DFT results

Formula, Theory, Remark, Result
Bi₂GeTe₄(0001)/PbF₄(001) stack, r²SCAN+rVV10, -, work of separation W_sep 0.487 J/m²; d_min (film–substrate) 2.68 Å; interface dipole (ID) -3.59 eV
Cu₃Al(001)/CuAl₂(110) stack, r²SCAN+rVV10, -, work of separation W_sep 2.81 J/m²; d_min (film–substrate) 2.42 Å; work function of the film minus that of the substrate 0.232 eV
Na₂HgO₂(001)/MgS(100) stack, r²SCAN+rVV10, -, work of separation W_sep 0.451 J/m²; d_min (film–substrate) 1.98 Å; interface dipole (ID) -1.67 eV
Pm-3m NiAl(110) on Cmc21 Ag5SbS4(010), r²SCAN+rVV10, this method failed a lab check: work of separation, work of separation W_sep 1.68 J/m²
Co₂FeAl(111)/Lu(0001) stack, r²SCAN+rVV10, -, work of separation W_sep 4.26 J/m²; d_min (film–substrate) 2.34 Å; work function of the film minus that of the substrate 0.498 eV
CaCrO₄(101)/monoclinic Ga₂O₃(100) stack, r²SCAN+rVV10, -, work of separation W_sep 0.707 J/m²; d_min (film–substrate) 2.06 Å; interface dipole (ID) -1.18 eV
"cubic C(100)/trigonal La₂O₃(01-11) stack, fit 2", r²SCAN+rVV10, -, work of separation W_sep 2.70 J/m²; d_min (film–substrate) 1.26 Å
AlSb(110)/CaF₂(110) stack, r²SCAN+rVV10, -, work of separation W_sep 0.571 J/m²; d_min (film–substrate) 1.76 Å; interface dipole (ID) 1.98 eV
"YH₂(111)/Cu(111) stack, fit 2", r²SCAN+rVV10, -, work of separation W_sep 2.02 J/m²; d_min (film–substrate) 1.79 Å; work function of the film minus that of the substrate -1.99 eV
"ZrC(100)/Au(111) stack, fit 2", r²SCAN+rVV10, -, work of separation W_sep 2.05 J/m²; d_min (film–substrate) 2.15 Å; work function of the film minus that of the substrate -1.13 eV
Fdd2 Sr3As4(110) on P213 ZrOS(100), r²SCAN+rVV10, -, work of separation W_sep 1.61 J/m²; d_min (film–substrate) 2.33 Å; interface dipole (ID) -0.942 eV
Ti₈Se₃(20-1)/NiAl(110) stack, r²SCAN+rVV10, -, work of separation W_sep 3.33 J/m²; d_min (film–substrate) 2.30 Å; work function of the film minus that of the substrate -1.16 eV
"PtP₂(100)/InGaAs₂(100) [zincblende (110)] stack, fit 4", r²SCAN+rVV10, -, work of separation W_sep 1.44 J/m²; d_min (film–substrate) 2.33 Å; interface dipole (ID) 0.491 eV
Mg₄Ta₂O₉(0001)/AlSb(111)B stack, r²SCAN+rVV10, -, work of separation W_sep 1.67 J/m²; d_min (film–substrate) 1.79 Å; interface dipole (ID) -3.15 eV
MnBi(10-10)/BaNbO₃(110) stack, r²SCAN+rVV10, -, work of separation W_sep 0.585 J/m²; d_min (film–substrate) 1.90 Å
Mo₂GaC(10-10)/Al(100) stack, r²SCAN+rVV10, -, work of separation W_sep 2.05 J/m²; d_min (film–substrate) 2.08 Å; work function of the film minus that of the substrate -0.123 eV
Bi(0001) on ZnO(11−20) (wurtzite structure), r²SCAN+rVV10, this method failed a lab check: a work of adhesion's change between two substrates, work of separation W_sep 0.570 J/m²; adhesion energy Wad (capped at twice the metal's surface energy) 0.570 J/m²
YPt₃(111)/CoSi₂(111) stack, r²SCAN+rVV10, -, work of separation W_sep 3.48 J/m²; d_min (film–substrate) 2.32 Å; work function of the film minus that of the substrate -0.854 eV
"Pd(111)/LuVO₄(100) stack, fit 2", r²SCAN+rVV10, this method failed a lab check: work of separation, work of separation W_sep 0.876 J/m²
Cu₂SiS₃(010)/AlSb(110) stack, r²SCAN+rVV10, -, work of separation W_sep 0.658 J/m²; d_min (film–substrate) 2.37 Å; interface dipole (ID) 0.673 eV
Cr(110) on Sn-ended Zr2SnC(0001) (211 MAX structure), r²SCAN+rVV10, -, work of separation W_sep 3.12 J/m²; adhesion energy Wad (capped at twice the metal's surface energy) 3.12 J/m²; contact angle 90.2 deg; metal–substrate distance 2.40 Å
SnWO₄(110)/Ca₂Sn(101) stack, r²SCAN+rVV10, -, work of separation W_sep 1.62 J/m²; d_min (film–substrate) 2.15 Å; interface dipole (ID) 1.30 eV
V(110) in contact with Al-ended 211 MAX-structured Ti₂AlN(0001), r²SCAN+rVV10, -, work of separation W_sep 3.98 J/m²; adhesion energy Wad (capped at twice the metal's surface energy) 3.98 J/m²; contact angle 68.9 deg; metal–substrate distance 2.18 Å
Mg₂SiO₄(101)/Ge(100) stack, r²SCAN+rVV10, -, work of separation W_sep 1.17 J/m²; d_min (film–substrate) 1.86 Å; interface dipole (ID) -1.48 eV